First-principles data

crystal, system, functional, remark, position of the +1/0 charge transition level relative to the valence-band maximum of 4H-SiC [eV]
C atom in an interstitial position near the boundary between nitrided SiO2 and 4H-SiC polar faces, "1.8 Å into the amorphous SiO2 from interface 1, the Si face, (0001), of 4H-SiC against nitrided SiO2, bonded to 1 C + 1 H at charge +2, bonded to 1 C + 2 Si at charge -2", r²SCAN, one site in one model; a metastable level in HSE06; the defect moves or rebonds away from this site; the same calculation in HSE06 missed its lab check, 0.05